Within r2SCAN, CaMnHf2Se6 [No. 2] is found to have an enthalpy of formation of -1.46 eV/atom.

Within r2SCAN, Ti7MnAl24 [No. 123] is found to have an enthalpy of formation of -0.40 eV/atom.

Within r2SCAN, FeCoAu2 [P4mm] is found to have an enthalpy of formation of -0.09 eV/atom.

Within r2SCAN+rVV10, rhombohedral BaCN2 is found to have an enthalpy of formation of -0.92 eV/atom. Measurements on BaCN2 (phase not stated) find a formation enthalpy of -63.6 kcal/mol (298 K).

Within r2SCAN, FePd2 [No. 62] is found to have an enthalpy of formation of -0.16 eV/atom.

CaAuInO4 [No. 15] was studied in r2SCAN, where its enthalpy of formation equals -1.56 eV/atom.

Within r2SCAN+rVV10, AuAl2TiS5 [No. 7] is found to have an enthalpy of formation of -1.16 eV/atom.

Within r2SCAN+rVV10, YZr4O3N3I4 [Pmm2] is found to have an enthalpy of formation of -2.26 eV/atom.

LaHfO [No. 11] was studied in r2SCAN, where its enthalpy of formation equals -1.65 eV/atom.

ZnPtS2 [P-4m2] was studied in r2SCAN+rVV10, where its enthalpy of formation equals -0.71 eV/atom.

Within r2SCAN, Ba2GeO3 [No. 147] is found to have an enthalpy of formation of -2.47 eV/atom.

La2PdAg2Bi4 [No. 123] was studied in r2SCAN+rVV10, where its enthalpy of formation equals -0.45 eV/atom.